Calculated properties

formula, symmetry, system, functional, remark, result
Ni-Al compound Ni2Al3, "P-3m1, #164", "freestanding nanowire (growth direction [2-1-10], diameter 0.46 nm), Al3Ni2 per period, 5 atoms in total", r2SCAN meta-GGA, this method missed its lab check on elements' work functions, Φ 4.05 eV
beta-Si3N4, P63/m, "Ir on Si's site, charge 0, spin 1/2, about Cs symmetry, nucleus: Si with 4 N at 1.71 to 1.76 Å, 2.97 Å from the atom with the most spin, mean of 2 alike", DD-PBE0 on HSE06 geometries, the isotropic part lacks core polarization, ²⁹Si Fermi contact term -14.7 MHz; A_dip(²⁹Si) (A∥ = A_iso + 2A_dip) -1.15 MHz
tantalum silicide (Ta2Si), "I4/mcm, #140", "freestanding nanowire (growth direction [100], diameter 0.63 nm), 12 atoms per unit cell, composition Ta8Si4, T = 300 K, transport along the wire axis", PBEsol on rescaled r²SCAN geometries, not checked against measurements, ballistic conductance at E − E_F = -0.2 eV 1.74 G₀; ballistic conductance at E − E_F = -0.1 eV 1.85 G₀; ballistic conductance at E − E_F = +0.1 eV 1.63 G₀; ballistic conductance at E − E_F = +0.2 eV 2.20 G₀
SiH2Cl2* dissociation into SiHCl2* and H* on Si-terminated TaSi2(10-12) with 15.7 preadsorbed F atoms per nm², -, cell cross-section 1.53 nm^2, RPBE//rev-vdW-DF2, the layer has a lower arrangement that the search missed; the surface itself rearranges; counts from the reactant's rearranged layer; the search may have missed a lower arrangement of the layer; may include a further rebuilding of the surface; it binds differently on the clean surface, "coverage-induced shift of the transition-state energy from its clean-surface value, both relative to the gas phase 2.50 eV"
cubic La2O3, -, "point defect C_La, 24d Wyckoff site, 6-fold oxygen coordination, average distance 2.45 Å, chemical potentials equal to those of the pure elements", HSE06 hybrid DFT, a lower state may be missing; a hybrid suits this metal reservoir poorly; not checked against measurements, "midgap formation energy 6.90 eV; most stable charge state with the Fermi level at midgap 1 e; defect formation energy ΔH_D,q (q = +1, E_F = E_V) 4.43 eV; defect formation energy ΔH_D,q (q = -1, E_F = E_V) 11.54 eV"
monoclinic ZrO2, P21/c, "Hf on Zr's site next to Ti on Zr's site, charge 0", r2SCAN meta-GGA, -, "Bader charge on a single O atom at 1.2 Å from the defect centre -1.32 e; Bader charge on a single O atom at 1.5 Å from the defect centre -1.32 e; Bader charge on a single O atom at 2.3 Å from the defect centre -1.22 e; avg. Bader charge (2 O sites, 2.7 Å from defect center) -1.36 e; Bader charge on a single O atom at 2.8 Å from the defect centre -1.25 e; Bader charge on a single O atom at 2.9 Å from the defect centre -1.30 e"
MoO2Cl2* → MoO2Cl* + Cl* on Mo(321) precovered with 5.4 Si/nm², -, cell cross-section 1.11 nm^2, RPBE//rev-vdW-DF2, "the barrier may be too high, as the path starts above the reactants' lowest state", transition-state energy relative to the gas-phase reactant -1.54 eV
amorphous Ga-Zn oxide (Ga:Zn = 5:1), -, "O atom (bonded to 2 Ga and 1 Zn; 3.78 Å from the defect) at an O vacancy (charge +2; the missing O was bonded to 3 Ga; nearest metals Ga at 2.0 Å, Ga at 2.1 Å, Ga at 2.7 Å, Ga at 2.9 Å and Ga at 3.3 Å)", r2SCAN meta-GGA, such values missed their lab check; a learned potential made the glass; includes a lasting rearrangement of the glass, oxygen-17 quadrupolar coupling C_Q 5.63 MHz; EFG asymmetry parameter η 0.21
"fluorinated monoclinic HfO2(-111), with 18.3 F per nm²", -, "reaction Hf(C2H5)* + 3 F* → Hf vacancy + HfF3(C2H5)(g) at a top Hf atom (originally bonded to 6 F; already out on the surface, 6.3 Å from its lattice site), in a rebuilt form of the surface, 1.31 nm² cell", r²SCAN+rVV10, "not checked against measurements; the surface has many rebuilt forms, and lower ones may exist; the surface is metastable, as it has a lower form", desorption energy of the etching product 2.53 eV
bixbyite In2O3, Ia-3, "Zn on In's site next to a vacancy of In, on the In site with 6 O neighbours at a mean 2.18 Å and the In site with 6 O neighbours at a mean 2.19 Å, net spin 4 μB at charge +2 and 3 μB at charge +1", r2SCAN meta-GGA, the same atoms are lower as another defect; the spin is unsure; one charge would lose its carrier to a band; such values missed their lab check, "effective phonon energy ħΩ in charge state +2, along the +2/+1 configuration coordinate 18 meV; Franck–Condon shift d_FC in charge state +1, from the geometry of charge state +2 0.35 eV; S (q = +1, from the q = +2 geometry) 8.7; effective phonon energy ħΩ in charge state +1, along the +2/+1 configuration coordinate 23 meV; emission FWHM at 0 K for electron capture in charge state +2 0.32 eV"
Al(CH3)3 on Ru(10-15) with 2.4 Me-amd nm⁻² preadsorbed, -, "1.69 nm² cell, Me-amd: N,N'-dimethylacetamidinate", optB88-vdW//rev-vdW-DF2, the same calculation in rev-vdW-DF2 missed its lab check on clean surfaces; an adsorbed state may be short-lived; it may split as it lands, "adsorption energy, with more negative values meaning stronger binding -2.01 eV"
amorphous In-Zn oxide (In:Zn = 1:1), -, "Zn atom (bonded to 4 O; 3.52 Å from the defect) at an O vacancy with one H 4.6 Å away (charge -1; as H on metal; the missing O was bonded to 3 In and 1 Zn; the metals nearest to the vacant site are In at 1.7 Å, In at 2.3 Å, In at 2.5 Å, In at 2.5 Å and Zn at 3.5 Å)", LAK on r²SCAN geometries, "such values missed their lab check; a learned potential made the glass; it may ionize in a larger cell; metals trap two of the electrons, and in HSE06 such forms are almost never as stable as charge +1", ⁶⁷Zn NMR quadrupolar coupling parameter C_Q 25.1 MHz
Ti-doped polar orthorhombic HfO2 (Pca2₁) with Ti on 12.5% of cation sites, -, "ε_xx = ε_yy = -2% referred to the polar phase's (111) plane, this phase's own lowest-energy orientation, one SQS realization, Hf28Ti4O64", DFT (PBEsol), not checked against measurements, relative energy with respect to the ferroelectric Pca2_1 film 0.0 meV per formula unit
zinc oxide (ZnO), -, "point defect Te_O, total spin moment of 0 μB in the +2 charge state and 1 μB in the +1 charge state", HISS, a lower electronic state was found; one vibration describes it poorly; such values missed their lab check, "S (q = +2, from the q = +1 geometry) 40; effective phonon energy ħΩ in charge state +2, along the +2/+1 configuration coordinate 38 meV; S (q = +1, from the q = +2 geometry) 67; effective phonon energy ħΩ in charge state +1, along the +2/+1 configuration coordinate 30 meV"
"thermally driven ALD of Rh on Rh(100) with (1,5-cyclooctadiene)(2,4-pentanedionato)rhodium followed by H2O", -, "doses: 10 Pa for 2 s then 100 Pa for 10 s, with 5 s purges, acac: acetylacetonate, cod: 1,5-cyclooctadiene", a mean-field microkinetic model on optB88-vdW//rev-vdW-DF2 (worse than guessing on published processes), "this model missed its lab check; the model has no sink for the precursor's carbon, so any that stays limits growth; saturation is unsure, as dense layers rebuild the surface; no growth of Rh; that may be false, as this functional puts deposition too far uphill", net Rh GPC at 200 °C 0.035 atoms/nm²
gas-phase ligand exchange Cu(dmap)2 + Al(CH3)3 → Cu(dmap)(CH3) + Al(dmap)(CH3)2, -, dmap: 1-dimethylamino-2-propoxide, ωB97M-V//ωB97X-D3(BJ), -, Eckart tunnelling factor κ at 100 °C for the highest TS 1; Eckart tunnelling factor κ at 200 °C for the highest TS 1; Eckart tunnelling factor κ at 300 °C for the highest TS 1; Eckart tunnelling factor κ at 400 °C for the highest TS 1